compound, space group, case, method, remark, result
4H-SiC, P63mc, "Al–vacancy complex (AlSi–VC), hexagonal (h) Si site and quasicubic (k) C site, spin moment 0 μB (q = -1) and 1 μB (q = -2), metastable at q = -1", DD-r2SCAN, the spin is unsure, transition level above valence band (-1/-2) 3.11 eV; transition level below conduction band (-1/-2) 0.39 eV
"interstitial Fe impurity in hydrogenated silicon nitride dielectric (amorphous SiN:H, [H] = 20 at.%)", -, average of the lowest-energy sites of the cells, PBEsol on r2SCAN geometries, not checked against measurements; the glass is a bond-switching model; this method may prefer other sites; the guest binds to a flaw of the glass in some cells, transition level above valence band (0/-1) 1.79 eV
α-Al2O3, R-3c, "C–Ca complex (CO–CaAl), energetically preferred configuration in each charge state", HSE06 hybrid DFT, its two charges lie on unlike sites or axes; not checked against measurements, transition level above valence band (+1/-1) 3.91 eV; pressure coefficient of the transition level's height above the valence band (+1/-1) -2 meV/GPa; pressure coefficient of the transition level's depth below the conduction band (+1/-1) 53 meV/GPa
MgZn3Se4, P-43m, "Nb on Mg's site, an ordered alloy", HSE06 hybrid DFT, less sure for a partly filled d or f shell; the host's gap may be too narrow, transition level above valence band (+2/+1) 0.63 eV; transition level below conduction band (+2/+1) 2.01 eV; transition level above valence band (+1/0) 2.42 eV; transition level below conduction band (+1/0) 0.22 eV
monoclinic HfO2, P21/c, "W interstitial (W_i), spin state with total moment 0 μB for defect charge +4 and 1 μB for defect charge +3", DD-r2SCAN, the spin is unsure; an unsure charge correction, transition level above valence band (+4/+3) 2.74 eV; transition level below conduction band (+4/+3) 3.84 eV
beta-Si3N4, -, "C–Ti complex (CSi–TiSi), energetically preferred configuration in each charge state", DD-r2SCAN, its two charges lie on unlike sites or axes; not checked against measurements, transition level above valence band (0/-1) 3.79 eV; pressure coefficient of the transition level's height above the valence band (0/-1) 45 meV/GPa; pressure coefficient of the transition level's depth below the conduction band (0/-1) -31 meV/GPa
amorphous Zr2Al2O7 with one added Mo atom, -, average of the lowest-energy sites of the cells, PBEsol on r2SCAN geometries, not checked against measurements; a learned potential made the glass, transition level above valence band (+5/+4) 1.30 eV; transition level above valence band (+3/+1) 2.60 eV
wurtzite GaN, P63mc, "Li–Mg complex (LiGa–MgGa), spin state with total moment 2 μB for defect charge -1 and 1 μB for defect charge -2", HSE06 hybrid DFT, the pair isn't bound at some charges, transition level above valence band (-1/-2) 0.99 eV; transition level below conduction band (-1/-2) 2.22 eV
an extra Mo atom in amorphous TeO2, -, mean over cells' lowest sites, DD-PBE0 on r2SCAN geometries, not checked against measurements; a learned potential made the glass, transition level above valence band (+6/+5) 1.65 eV; transition level above valence band (+5/+3) 2.11 eV
zinc-blende GaAs, -, "Ga-site Ta (TaGa), spin state with total moment 1 μB for defect charge +1 and 2 μB for defect charge 0", HSE06 hybrid DFT, -, transition level above valence band (+1/0) 0.56 eV; transition level below conduction band (+1/0) 0.79 eV
free-standing 1T-PtSe2 monolayer with In at the Se site, -, -, r2SCAN+rVV10 + spin-orbit coupling, such values missed their lab check, transition level above valence band (+1/0) 0.13 eV; transition level below conduction band (+1/0) 1.27 eV; transition level relative to the vacuum level (+1/0) -5.62 eV; transition level above valence band (0/-1) 0.94 eV; transition level below conduction band (0/-1) 0.46 eV; transition level relative to the vacuum level (0/-1) -4.81 eV
"oxygen interstitial defect in a-Ga-Zn-O, Ga/Zn = 5/1", -, "peroxide site (stable at charge 0), O(1) coordinated by Ga 1.89 Å, O(2) by Ga 1.93 Å and Ga 1.96 Å", r2SCAN meta-GGA, "a learned potential made the glass; not checked against measurements, and a related check on crystals missed; one site in one model", transition level above valence band (0/-2) 0.88 eV
SnZn2O4, P4122, Sn-site Ru (RuSn), DD-RSH-CAM, not converged with the cell's size; less sure for a partly filled d or f shell; the carriers may be the host's own; a charge may not be stable; the host's gap may be too wide, transition level above valence band (+2/+1) 0.78 eV; transition level below conduction band (+2/+1) 4.00 eV
wurtzite ZnO, -, "O-site P (PO), spin state with total moment 1 μB for defect charge +6 and 0 μB for defect charge +5", r2SCAN meta-GGA, it has rearranged away from the named sites; the same atoms are lower as another defect; an unsure charge correction; one charge would lose its carrier to a band; this method missed its lab check, transition level above valence band (+6/+5) -0.88 eV; transition level below conduction band (+6/+5) 2.14 eV
zinc-blende GaSb, F-43m, Bi on Ga's site, HSE06 hybrid DFT, "an unsure finite-size correction; spin-orbit coupling matters here, and is left out", transition level above valence band (+1/0) 0.50 eV; transition level below conduction band (+1/0) 0.38 eV
3R-MoS2, -, "S-site I (IS), 3a site, CN = 3 (Mo), d_avg = 2.40 Å", r2SCAN+rVV10 with HSE06 band edges, this method missed its lab check, transition level above valence band (+1/0) 1.02 eV; transition level below conduction band (+1/0) 0.41 eV
CuAu-I ordered InGaAs2, P-4m2, "Ti on Ga's site, net spin 0 μB at charge +1 and 1 μB at charge 0", HISS, one charge would lose its carrier to a band; this method missed its lab check, transition level above valence band (+1/0) -0.07 eV; transition level below conduction band (+1/0) 1.01 eV
hexagonal La2O3, P-3m1, "Sb on La's site, net spin 1 μB at charge -1 and 0 μB at charge -2, in a metastable form at charge -2", r2SCAN meta-GGA, one charge is never the lowest (negative U); this method missed its lab check, transition level above valence band (-1/-2) 3.08 eV; transition level below conduction band (-1/-2) 1.14 eV
wurtzite AlN, P63mc, "Be on Al's site next to a vacancy of Al, in its lowest form at each charge", DD-r2SCAN, the spin is unsure; the pair may not be bound; not checked against measurements, transition level above valence band (-1/-2) 2.84 eV; pressure coefficient of the transition level's height above the valence band (-1/-2) 7 meV/GPa; pressure coefficient of the transition level's depth below the conduction band (-1/-2) 37 meV/GPa
BN, F-43m, B-site Pt (PtB), r2SCAN with HSE06 band edges, "spin-orbit coupling matters here, and is left out; less sure for a partly filled d or f shell; an unsure finite-size correction; the host's gap may be too narrow", transition level above valence band (+2/+1) 1.01 eV; transition level below conduction band (+2/+1) 4.78 eV
ordered Mg0.75Cd0.25Te, P-43m, "Cd-site Y (YCd), alloy with an ordered atomic arrangement", r2SCAN+rVV10 with HSE06 band edges + a polaron self-interaction correction, "spin-orbit coupling matters here, and is left out; less sure for a partly filled d or f shell; the host's gap may be too narrow; this method missed its lab check", transition level above valence band (+1/0) 2.58 eV; transition level below conduction band (+1/0) 0.18 eV
alpha-As2Se3, -, Au interstitial (Au_i), r2SCAN+rVV10 with HSE06 band edges, "a lower state may be missing; spin-orbit coupling matters here, and is left out; less sure for a partly filled d or f shell; a charge may not be stable; an unsure finite-size correction", transition level above valence band (+3/+2) 0.07 eV; transition level below conduction band (+3/+2) 1.93 eV
zinc-blende Ge0.5Si0.5, -, Si-site Nb (NbSi), r2SCAN with HSE06 band edges, less sure for a partly filled d or f shell, transition level above valence band (+1/0) 0.17 eV; transition level above valence band (0/-1) 0.44 eV; transition level below conduction band (0/-1) 0.66 eV
monoclinic ZrO2, P21/c, "Zr-site Au (AuZr), total magnetic moment 1 μB for q = +2 and 0 μB for q = +1, metastable configuration at q = +1", HSE06 hybrid DFT, the host itself traps this carrier about as well, transition level above valence band (+2/+1) 0.37 eV; transition level below conduction band (+2/+1) 4.92 eV